tetragonal magnesium cyanamide (space group I-42d, No. 122)
functional: DFT (r2SCAN)
calculated smallest direct gap: 4.34 eV

triclinic MnInO(AsO4) (space group P-1, No. 2)
functional: r2SCAN+U+rVV10
calculated smallest direct gap: 1.27 eV

Cu3In3Ga2P2S6 (space group Cm)
functional: hybrid DFT (HSE06)
calculated smallest direct gap: 1.63 eV

tetragonal ordered Mg0.5Zn0.5Se (space group I-42d, No. 122)
functional: hybrid DFT (HSE06)
calculated smallest direct gap: 2.97 eV
mass density: 4.15 g/cm^3
energy above the lowest-energy combination of other phases: 12 meV/atom

orthorhombic CsBi2CuS4 (space group Cmc2_1, No. 36)
functional: r2SCANh
calculated smallest direct gap: 1.28 eV
mass density: 5.69 g/cm^3
energy above the lowest-energy combination of other phases: 9 meV/atom

cubic LiCuMn3Se4 (space group P-43m, No. 215)
functional: hybrid DFT (HSE06)
calculated smallest direct gap: 2.79 eV

Zn2WO4 (space group R3m), no spin
functional: DFT (r2SCAN)
calculated smallest direct gap: 1.60 eV

orthorhombic LaMnHfO5 (space group Pnma, No. 62)
functional: r2SCAN+U
calculated smallest direct gap: 1.32 eV